Calculated properties

Formula  Case  Functional  Remark  Result
an N vacancy with added O near the interface of Si2N2O on Si(001)  0.2 Å into the Si from interface 1  r2SCAN  one site in one model; not checked against measurements  passivation reaction energy (negative if exothermic) exchanging atoms with O2 molecules (Fermi level at mid-gap of Si) -5.21 eV; passivation reaction energy (negative if exothermic) from H2O, releasing H2 (Fermi level at mid-gap of Si) -2.72 eV
an N vacancy with added O near the interface of Si3N4 on Si(001)  2.1 Å into the amorphous Si3N4 from interface 1  HISS  one site in one model; a lower state of another sort isn't counted; not checked against measurements  passivation reaction energy (negative if exothermic) exchanging atoms with O2 molecules (Fermi level at mid-gap of Si) -6.35 eV; passivation reaction energy (negative if exothermic) from H2O, releasing H2 (Fermi level at mid-gap of Si) -3.59 eV
Si dangling bond (backed by three O) with added O near the interface of SiO2 on Si0.5Ge0.5(001) strained to Si  3.2 Å into the amorphous SiO2 from interface 2  HSE06  one site in one model; the site was built around H, so may be tight; a lower structure may be missing; the passivant also bonds to other atoms; not checked against measurements  passivation reaction energy (negative if exothermic) exchanging atoms with O2 molecules (Fermi level at mid-gap of Si0.5Ge0.5) -4.68 eV; passivation reaction energy (negative if exothermic) from H2O, releasing H2 (Fermi level at mid-gap of Si0.5Ge0.5) -2.07 eV
C dangling bond with three Si neighbors and an added O atom near the polar 4H-SiC/SiO2 interface  1.0 Å into the 4H-SiC from interface 2, the C face, (000-1), of 4H-SiC against SiO2  HISS  one site in one model; the site was built around H, so may be tight; a lower structure may be missing; not checked against measurements  passivation reaction energy (negative if exothermic) exchanging atoms with O2 molecules (Fermi level at mid-gap of 4H-SiC) -0.92 eV; passivation reaction energy (negative if exothermic) from H2O, releasing H2 (Fermi level at mid-gap of 4H-SiC) 1.83 eV
regular Si-Si bond with added O near the interface of SiO2 on Si(001)  0.2 Å into the amorphous SiO2 from interface 2  HISS  one site in one model; not checked against measurements  passivation reaction energy (negative if exothermic) exchanging atoms with O2 molecules (Fermi level at mid-gap of Si) -4.37 eV; passivation reaction energy (negative if exothermic) from H2O, releasing H2 (Fermi level at mid-gap of Si) -1.61 eV